Simulation summary

H interstitial in low-density amorphous InGaZnO<sub>4</sub> (4.75 g/cm³), E<sub>F</sub> at CBM, ½H<sub>2</sub> as reference state, 168-atom structure no. 4; HISS (remark: a learned potential made the glass; the activation energy is too high, to judge by measurements); formation energy of the most stable site plus percolation barrier for migration, charge +1 0.58 eV
H interstitial in amorphous In-Si-O (In:Si = 14:1), E<sub>F</sub> at CBM, ½H<sub>2</sub> as reference state, 152-atom structure no. 4; DD-PBE0 (remark: a learned potential made the glass; the activation energy is too high, to judge by measurements on In-Ga-Zn oxides); formation energy of the most stable site plus percolation barrier for migration, charge +1 0.06 eV
a-In<sub>2</sub>O<sub>3</sub> with interstitial H, E<sub>F</sub> at CBM, ½H<sub>2</sub> as reference state, 180-atom structure no. 6; DD-PBE0 (remark: a learned potential made the glass; the activation energy is too high, to judge by measurements); formation energy of the most stable site plus percolation barrier for migration, charge +1 -0.04 eV
H interstitial in amorphous Ga-Zn-O (Ga:Zn = 1:5), averaged over samples, Fermi level at E<sub>C</sub>, chemical potential from ½H<sub>2</sub>; r²SCAN (remark: a learned potential made the glass; the activation energy is too high, to judge by measurements); formation energy of the most stable site plus percolation barrier for migration, charge +1 0.16 eV
H interstitial in amorphous In-Si-O (In:Si = 5:1), E<sub>F</sub> at CBM, ½H<sub>2</sub> as reference state, 155-atom structure no. 4; DD-PBE0 (remark: a learned potential made the glass; the activation energy is too high, to judge by measurements on In-Ga-Zn oxides); formation energy of the most stable site plus percolation barrier for migration, charge +1 0.49 eV
H interstitial in amorphous Sn-Zn-O (Sn:Zn = 1:1), E<sub>F</sub> at CBM, ½H<sub>2</sub> as reference state, 155-atom structure no. 5; r²SCAN (remark: a learned potential made the glass; the activation energy is too high, to judge by measurements on In-Ga-Zn oxides); formation energy of the most stable site plus percolation barrier for migration, charge +1 -0.15 eV
hydrogen interstitial defect in amorphous In-W-Zn oxide of metal composition In:W:Zn = 3:1:2, E<sub>F</sub> at CBM, ½H<sub>2</sub> as reference state, 155-atom structure no. 3; HISS (remark: a learned potential made the glass; the activation energy is too high, to judge by measurements on In-Ga-Zn oxides); formation energy of the most stable site plus percolation barrier for migration, charge +1 0.90 eV